Simulation summary

Formula	System	Method	Remark	Result
(2×1) Si(100) with Cl on every dimer atom, one each	etch step (*Si)2SiCl2 + Cl(g) → (*Si)SiCl3 + *Si• (Cl• breaking the Si-Si back bond; once the site has reacted with 1 Cl2), 1.18 nm² surface cell	RPBE//r²SCAN+rVV10	not checked against measurements; includes the strain of a crowded layer; without the halogen atom's spin-orbit coupling	energy of adsorption before the reaction step (negative if bound) -0.31 eV
hydroxylated α-quartz SiO₂(0001) (9.7 geminal silanols/nm²)	etch step (*O)2SiF2 + CH2F2(g) → (*O)SiF3 + *OCH2F (CH2F2 breaking the Si-O back bond), 1.44 nm² surface cell	HSE06-D3(BJ)//r²SCAN+rVV10 with a CCSD(T) cluster correction	not checked against measurements	energy change on adsorption of the intact reactant (negative if bound) -0.33 eV; energy of the product state with respect to the non-interacting reactants 1.48 eV